Calculated properties

YWN3 [R3c, No. 161] by r2SCAN meta-GGA → phonon contribution to the Helmholtz free energy (T = 50 K) 70 meV per atom, phonon contribution to the Helmholtz free energy (T = 100 K) 68 meV per atom, phonon contribution to the Helmholtz free energy (T = 200 K) 58 meV per atom, phonon contribution to the Helmholtz free energy (T = 298 K) 41 meV per atom, phonon contribution to the Helmholtz free energy (T = 600 K) -47 meV per atom, phonon contribution to the Helmholtz free energy (T = 1000 K) -218 meV per atom
KAl(CO3)(OH)2 [Cmcm], holes by HSE06+SOC → Seebeck coefficient α for a doping density of 1e+18/cm³ at 300 K 676 μV/K, Seebeck coefficient α for a doping density of 1e+19/cm³ at 300 K 478 μV/K, Seebeck coefficient α for a doping density of 1e+20/cm³ at 300 K 284 μV/K, Seebeck coefficient α for a doping density of 1e+21/cm³ at 300 K 116 μV/K
Ca2Ru2O7 [Fd-3m, No. 227] by r2SCAN meta-GGA → average linear thermal expansivity at T = 300 K 7.2 ppm/K, average linear CTE (300–1000 K) 8.6 ppm/K, full-QHA average linear expansion coefficient α at 300 K 7.5 ppm/K, Gruneisen constant at 300 K 1.32, thermal pressure coefficient at 300 K 3.6 MPa/K, ΔVZP/V_static 0.71 % of volume
Mg3MoN4 [C2/m, No. 12] by r2SCAN meta-GGA → energy above the ground-state hull 30 meV per atom, atomization energy per atom 4.71 eV per atom, volumetric mass density 3.83 g/cm^3